DFT results

[r²SCAN+rVV10] film of InSe (0001) (P6_3/mmc) on CaGeN2 (110): work of separation = 0.357 J m⁻², minimum distance across the interface d_min = 3.07 Å, interfacial dipole = 0.237 eV